| Formula | System | Theory | Remark | Result |
|---|---|---|---|---|
| amorphous SiO2 with 4.1 OH per nm² | reaction Mo(CO)6 → Mo(CO)5* + CO at a full inhibitor layer of benzotriazole (bound by benzotriazole + OH* → C6H4N3* + H2O; 2.1 per nm²), less one molecule per cell,, 1.45 nm² cell, gas at 10 Pa | transition-state theory on optB88-vdW//r2SCAN+rVV10 | not checked against measurements; one patch of a glass that a learned potential made; the reference layer relaxed to a lower form; the slab has a lower form; with estimated vibrations | Ea(from adsorbed state, 250 °C) in the Arrhenius rate law 1.28 eV; log10 of the surface reaction rate constant relative to the adsorbed state, k in s⁻¹, T = 250 °C 0.6; log10 of the reverse rate constant in s⁻¹ at 250 °C 6.2; Arrhenius desorption energy E_des of the gaseous product, T = 250 °C 0.28 eV; 250 °C desorption rate constant of the gaseous product, as log10(k/s⁻¹) 10.8; log10 of the reactive uptake coefficient at 250 °C -9.5 |
| non-crystalline Si3N4 with 4.3 surface NH2 and 4.3 surface NH per square nanometer | reaction N-H* + MoOF4 → N-MoOF3* + HF at a full inhibitor layer of acetylacetone (enol) (bound by Hacac + NH2* → C5H7O2* + NH3; 3.4 per nm²), 10 Pa gas pressure, 1.16 nm² cell | transition-state theory on HSE06-D3(BJ)//r2SCAN+rVV10 | not checked against measurements; from a constrained structure, not a true saddle; its edge-sharing tetrahedra may be unusually reactive; one patch of a glass that a learned potential made; the slab has a lower form; with estimated vibrations | Ea(from adsorbed state, 400 °C) in the Arrhenius rate law 1.93 eV; log10 of the surface reaction rate constant relative to the adsorbed state, k in s⁻¹, T = 400 °C -1.2; log10 of the reverse rate constant in s⁻¹ at 400 °C 10.5; log10 of the reactive uptake coefficient at 400 °C -8.6 |
| a-HfO2 (6.7 OH/nm²) | reaction O-H* + RuCp2 → O-Ru(C5H5)* + CpH (RuCp2 = bis(cyclopentadienyl)ruthenium), 10 Pa gas pressure, 1.19 nm² cell | transition-state theory on r2SCAN+rVV10 | this method missed its lab check on sticking probabilities; one patch of a glass that a learned potential made | Ea(from adsorbed state, 250 °C) in the Arrhenius rate law 2.07 eV; log10 of the prefactor of the reaction from the adsorbed state in s⁻¹ at 250 °C 11.8; log10 of the surface reaction rate constant relative to the adsorbed state, k in s⁻¹, T = 250 °C -8.2; log10 of the reverse rate constant in s⁻¹ at 250 °C 6.5; log10 of the reactive uptake coefficient at 250 °C -15.3 |
| amorphous MoO3 with 4.1 OH per nm² (a model of molybdenum's native oxide) | reaction Ru(dmbd)(CO)3 → Ru(dmbd)(CO)2* + CO (Ru(dmbd)(CO)3 = tricarbonyl(2,3-dimethylbutadiene)ruthenium), 1.46 nm² cell, gas at 10 Pa | transition-state theory on optB88-vdW//r2SCAN+rVV10 | r2SCAN+rVV10 missed its lab check on sticking probabilities; an approximate top, which may be no true saddle; an electron probably moves on adsorption; its electronic state is in doubt; one patch of a glass that a learned potential made | Ea(from adsorbed state, 250 °C) in the Arrhenius rate law 0.98 eV; log10 of the surface reaction rate constant relative to the adsorbed state, k in s⁻¹, T = 250 °C 3.9 |